DFT results

Crystal & Space group & Theory & Result & measured \\
\hline
palladium zirconium fluoride PdZrF6 & No. 163 & DFT (r2SCAN) & Néel point 15 K; mean-field transition temperature T_MF 20 K; Weiss temperature θ_W -25 K; width of the magnon spectrum 5.6 meV; maximum magnon propagation speed 4.0 km/s; min. magnon speed 3.3 km/s & - \\
Au-Zn compound Au5Zn2 & No. 72 & DFT (r2SCAN) & Bader volume averaged over Au sites 19.2 Å³; Bader volume averaged over Zn sites 11.0 Å³ & - \\
C4H10BaN8O6 & P-1 & r2SCAN+rVV10 & C45 -4.5 GPa; C46 0.1 GPa; C56 -0.9 GPa & - \\
Al3BC & No. 194 & GW (G₀W₀@r2SCAN) & calculated minimum vertical gap between the valence and conduction bands 2.37 eV; QP renormalization factor Z_VBM 0.78; quasi-particle pole strength at the conduction band bottom 0.80 & - \\
rubidium lead yttrium chloride RbPb2YCl8 & No. 10 & r2SCAN+rVV10 & CBM effective mass 0.81 m0 & - \\
Co-Ti-Sn compound Co2TiSn & No. 194 & DFT (r2SCAN) & 400–700 nm absorption cross section per volume of a sphere in water in the small-particle limit 9.3 μm²/μm³; 700–1350 nm absorption cross section per volume of a sphere in water in the small-particle limit 2.7 μm²/μm³ & - \\
lithium thallium copper chloride Li2TlCuCl4 & No. 63 & DFT (r2SCAN) & electron DOS mass m_de 2.0 m0; effective density of states in the conduction band at room temperature 7e+19 cm⁻³; energy difference between the first and second conduction bands 0.06 eV; effective mass of a hole (m*_h) 1.5 m0; density-of-states mass m_d* for holes 1.5 m0; effective valence band density of states (300 K) 4.7e+19 cm⁻³ & - \\
sodium manganese fluoride Na2MnF4 & No. 55 & r2SCAN+U & c-axis hole mass m_h,c 12 m0 & - \\
strontium zinc gallium silicide Sr2Zn4GaSi3 & No. 115 & DFT (r2SCAN) & average interband ε₂ between 800 and 2500 nm 16 & - \\
Ba-In-Sn compound Ba2InSn7 & No. 115 & DFT (r2SCAN) & lightness (L*) 83; color coordinate a* 0.00; b* value -2; C*_ab 2 & - \\
LaInGaSn & Pmmm & DFT (r2SCAN) & ΔE_f -0.56 eV per atom & - \\
C24H28N4O14 & No. 1 & r2SCAN+rVV10 & CBM effective mass 6.90 m0 & - \\
rubidium calcium chloride RbCaCl3 & No. 140 & r2SCAN+rVV10 & electric field gradient (EFG) V_zz at rubidium nuclei -3.13 ×10²¹ V/m²; EFG asymmetry parameter η at the Rb site 0.00; absolute value of the nuclear quadrupole coupling constant of rubidium 10.1 MHz; highest nuclear quadrupole resonance frequency of rubidium 5.05 MHz; electric field gradient (EFG) V_zz at calcium nuclei 0.49 ×10²¹ V/m²; EFG asymmetry parameter η at the Ca site 0.00 & - \\
ordered Sr0.25Ca0.75RuO3 & No. 6 & DFT (r2SCAN) & C46 -1.5 GPa & - \\
barium calcium mercury antimonide BaCaHgSb2 & No. 36 & r2SCAN+rVV10 shifted to the HSE06 gap & calculated absorption onset relative to the band gap 0.22 eV; optical absorption edge at 10 μm⁻¹ (direct transitions only) 1.86 eV; direct-transition absorption coefficient α(589 nm) 18 per μm; limiting efficiency of a 0.5-micrometre-thick solar cell based on the direct absorption spectrum 17.8 % & - \\
mercury vanadium selenide HgVSe2 & No. 194 & hybrid DFT (HSE06) & calculated energy gap 0.00 eV & - \\
NaSrPS4 & No. 11 & r2SCAN+rVV10 & Bader volume averaged over Na sites 10.6 Å³; Bader volume averaged over Sr sites 18.5 Å³; Bader volume averaged over P sites 9.9 Å³; Bader volume averaged over S sites 32.4 Å³ & - \\
Sr-Pd-Sn compound Sr2PdSn6 & No. 38 & DFT (r2SCAN) & ρλ along the worst axis 96.3 ×10⁻¹⁶ Ω m² & - \\
InTe & P-6m2 & r2SCAN+rVV10 & electron DOS mass m_de 0.34 m0; effective density of states in the conduction band at room temperature 4.9e+18 cm⁻³; energy difference between the first and second conduction bands 0.11 eV; effective mass of a hole (m*_h) 0.24 m0; density-of-states mass m_d* for holes 0.44 m0; effective valence band density of states (300 K) 7.4e+18 cm⁻³ & InTe (tetragonal, I4/mcm): hole mass = 0.26 m_e \\
Sr4In2N & I41/amd & DFT (r2SCAN) & Fermi-level density of states 0.42 per eV per atom & - \\
AgPd2Se3 & P-3m1 & DFT (r2SCAN) & electric field gradient (EFG) V_zz at silver nuclei -2.32 ×10²¹ V/m²; EFG asymmetry parameter η at the Ag site 0.00; electric field gradient (EFG) V_zz at selenium nuclei 10.1 ×10²¹ V/m²; EFG asymmetry parameter η at the Se site 0.81 & - \\
chromium tin ruthenium oxide CrSnRuO6 & No. 102 & hybrid DFT (HSE06) & calculated minimum vertical gap between the valence and conduction bands 1.24 eV & - \\
Sr12As5N2 & C2/m & r2SCAN+rVV10 & C44 9.4 GPa; C55 21.1 GPa; C66 16.5 GPa; C15 -1.3 GPa; C25 0.7 GPa; C35 1.4 GPa & - \\
Rb2PbRh3F12 & R-3m & DFT (r2SCAN) & unsigned on-site spin magnetic moment (Rh, w/ SOC) 0.25 μ_B; spin contribution to the total magnetic moment with SOC 1.01 μB per formula unit & - \\